Task: estimate the r2SCAN with HSE06 band edges result for cadmium selenide (0001) contacted by Er3Si5 (remark: this method failed a lab check: a barrier's change between two contacts on one III–V crystal; this method failed a lab check: a barrier's change between two nitrides or other such compounds on Si or Ge; 4f levels left out).
Answer: Schottky barrier to the conduction band 0.207 eV and Schottky barrier to the valence band 1.21 eV

Task: estimate the r2SCAN+rVV10 with HSE06 band edges result for trigonal hafnium disulfide (0001) on hexagonal cadmium selenide (10-10).
Answer: valence band lineup (HfS2 measured from CdSe) -0.719 eV and conduction band lineup (HfS2 measured from CdSe) -0.331 eV

Q: What does r2SCAN+rVV10 with HSE06 band edges give for monolayer MoSe2 on Sb(0001) (remark: this method failed a lab check: a barrier's change between two contacts, against spectra)?
A: The Schottky barrier to the conduction band is 0.384 eV and the Schottky barrier to the valence band is 1.42 eV.

Q: What does r2SCAN+rVV10 give for P-3m1 PtSe2(0001) on Pm-3m NiAl(110), fit 2?
A: The work per unit area to separate the interface into two free surfaces is 0.901 J/m², the shortest film–substrate distance is 2.32 Å and the Φ(PtSe2) − Φ(NiAl) is 0.0348 eV.

Q: What does r2SCAN+rVV10 give for 1L-SrFI/1L-tungsten disulfide?
A: The areal binding energy is 12.2 meV/Å², the interlayer distance is 3.67 Å and the interface dipole (ID) is -0.0713 eV.

Q: What does r2SCAN+rVV10 give for the rutile iridium oxide (110)/rhombohedral GST124(0001) interface?
A: The shortest film–substrate distance is 2.04 Å and the dipole-induced potential shift at the interface is 1.41 eV.

Task: estimate the r2SCAN+rVV10 with HSE06 band edges result for a fcc platinum(100)/tetragonal thorium oxytelluride (001) stack (remark: this method failed a lab check: a barrier's change between two metals on one substrate).
Answer: Schottky barrier to the conduction band -0.0120 eV and Schottky barrier to the valence band 0.554 eV

Task: estimate the r2SCAN+rVV10 result for 1L-MoSi2N4/1L-tungsten diselenide.
Answer: areal binding energy 19.2 meV/Å², interlayer distance 3.41 Å and interface dipole (ID) -0.124 eV

Task: estimate the r2SCAN+rVV10 result for the orthorhombic AuSn4(010)/WC-type molybdenum phosphide (10-10) interface, lattice match 2.
Answer: work per unit area to separate the interface into two free surfaces 1.18 J/m², shortest film–substrate distance 2.51 Å and Φ(AuSn4) − Φ(MoP) -1.13 eV

Task: estimate the HSE06 with r2SCAN's spin-orbit shift result for 1L-PtTeS/1L-tungsten diselenide (remark: unreliable, as it has next to no gap).
Answer: calculated bandgap of WSe2 1.72 eV and calculated bandgap of PtTeS 1.23 eV

Task: estimate the r2SCAN+rVV10 result for Cu(111) on MoC(10−11) (tungsten carbide structure).
Answer: reversible work per unit area to separate the interface into two free surfaces 3.19 J/m², effective work of adhesion min(W_sep, 2γ_metal) 3.19 J/m², wetting angle θ 43.8 deg and interfacial distance 2.12 Å

Q: What does r2SCAN+rVV10 give for the α-Ta(100)/rock-salt magnesium oxide (100) interface?
A: The shortest film–substrate distance is 2.44 Å and the dipole-induced potential shift at the interface is 2.42 eV.

Task: estimate the r2SCAN+rVV10 with HSE06 band edges result for cubic zinc diselenide (100) on tetragonal neodymium oxybromide (001) (remark: 4f levels left out).
Answer: valence band lineup (ZnSe2 measured from NdOBr) 2.42 eV and conduction band lineup (ZnSe2 measured from NdOBr) -1.42 eV

Q: What does r2SCAN+rVV10 with HSE06 band edges give for silicon carbide (110) [F-43m] on orthorhombic germanium selenide (001)?
A: The valence band lineup (SiC measured from GeSe) is -1.08 eV and the conduction band lineup (SiC measured from GeSe) is -0.185 eV.

Q: What does r2SCAN+rVV10 with HSE06 band edges give for Pna21 ZnSiN2(010) on Fm-3m SrO(100)?
A: The valence band lineup (ZnSiN2 measured from SrO) is 1.90 eV and the conduction band lineup (ZnSiN2 measured from SrO) is 2.00 eV.

Task: estimate the HSE06 + spin-orbit coupling result for a Si1−xGex (x = 0.78125)/Si1−xGex (x = 0.90625) heterostructure, strained to Si0.1875Ge0.8125 (001).
Answer: conduction band lineup (Si0.09375Ge0.90625 measured from Si0.21875Ge0.78125) 0.00929 eV, valence band lineup (Si0.21875Ge0.78125 measured from Si0.09375Ge0.90625) -0.119 eV, calculated bandgap of Si0.21875Ge0.78125 0.918 eV and calculated bandgap of Si0.09375Ge0.90625 0.808 eV

Q: What does r2SCAN+rVV10 with HSE06 band edges give for Fd-3m Lu2Ti2O7(110) on Pnma SrV2O6(001)?
A: The valence band lineup (Lu2Ti2O7 measured from SrV2O6) is 1.27 eV and the conduction band lineup (Lu2Ti2O7 measured from SrV2O6) is 1.33 eV.

Q: What does r2SCAN+rVV10 give for Fm-3m LaSb(100) on P63/mmc WSe2(0001) (remark: this method failed a lab check: work of separation)?
A: The work per unit area to separate the interface into two free surfaces is 0.411 J/m².

Q: What does r2SCAN+rVV10 give for the orthorhombic LaRh(010)/cubic potassium magnesium fluoride (100) interface (remark: this method failed a lab check: work of separation)?
A: The work per unit area to separate the interface into two free surfaces is 1.31 J/m².

Q: What does r2SCAN+rVV10 give for the cubic cadmium selenide (111)A/orthorhombic Ag2BaSnSe4(010) interface?
A: The work per unit area to separate the interface into two free surfaces is 0.666 J/m² and the shortest film–substrate distance is 2.55 Å.

Task: estimate the r²SCAN result for Al9 Co4 Er11 (Cmmm) (remark: 4f moments left out; the magnetic order is undecided).
Answer: net spin moment 0.00 Bohr magnetons per atom

Task: estimate the r2SCAN with HSE06 band edges result for OsRh on top of a-Al2O3 (remark: a learned potential made the glass; doubtful).
Answer: Schottky barrier to the valence band 3.75 eV

Q: What does r2SCAN+rVV10 give for CF on WSeTe?
A: The areal binding energy is 15.2 meV/Å² and the interlayer distance is 3.32 Å.

Q: What does r2SCAN+rVV10 give for P63/mmc Ti2AlN(0001) on P42/nmc HfO2(001)?
A: The shortest film–substrate distance is 2.05 Å and the dipole-induced potential shift at the interface is 0.915 eV.